DFT results

compound & space group & system & method & remark & result \\
\hline
ScTa8 & I4/mmm & - & PET-OMAD-S (machine-learned potential) & - & elastic tensor component C$_{44}$ 27.34 GPa; highest zone-center phonon frequency of the computed cell 205.4 cm-1; polycrystalline Poisson's ratio ν (Hill average) 0.431; polycrystalline longitudinal elastic wave velocity v$_{l}$ 3.400 km s⁻¹; transverse elastic wave velocity in the polycrystal 1.182 km s⁻¹; Debye temperature Θ$_{D}$ from the average sound velocity 152.6 K \\
W$_{2}$Fe$_{3}$P & P6$_{3}$/mmc & - & HSE06 & doubtful: it includes the strain energy of another functional's geometry & E$_{form}$ 0.0 eV/atom \\
La3N2S & P-3m1 & (11-20) surface, 3.8 Å film & SevenNet-0 (machine-learned potential) & - & surface energy γ 0.5 J/m² \\
Co$_{5}$Pd & P4/mmm & - & SevenNet-l3i5 (machine-learned potential) & without LO-TO splitting & ω$_{max}$(Γ) 272 cm-1 \\
Ti6CoS2 & P-62m & - & PBEsol+DMFT & - & largest long-lived d-shell local moment in the paramagnetic state 0.137 μB; maximum equal-time d-shell moment 1.630 μB; ratio of the quasiparticle effective mass to the band mass 1.208 \\
CoAuSn$_{4}$ & R-3m & - & PBEsol & - & E$_{form}$ -0.1 eV/atom \\
MgLa$_{2}$N$_{2}$ & I4/mmm & - & HISS & - & N(E) within ~0.4 eV of E$_{F}$ 0.249 states/eV per atom \\
VNbO$_{4}$ & Pmma & substitutional hafnium impurity at the vanadium site, substituted fraction x = 1/4 & r2SCAN & doubtful & substitution energy E$_{sub}$ -2.2 eV \\
Zn$_{5}$S$_{4}$Se(100) slab & I-4m2 & 3.8 Å slab & PBEsol & - & ionization potential 5.9 eV \\
V$_{6}$Mo(100) slab & C2/m & 17.8 Å slab & HSE06 & - & WF 4.0 eV \\
K2PtCl6-type Rb$_{2}$HfCl$_{6}$ & - & - & HSE06 & - & lattice parameter a 10.37 angstrom; ρ 3.353 g/cm³; mean distance to the closest neighbouring atom 2.723 angstrom; minimum atomic pair distance r$_{min}$ 2.453 angstrom \\
Y$_{2}$SiS & I4$_{1}$/amd & neutral yttrium vacancy, 32-atom host supercell & HSEsol & - & N(E) within ~0.4 eV of E$_{F}$ 0.310 states/eV per atom \\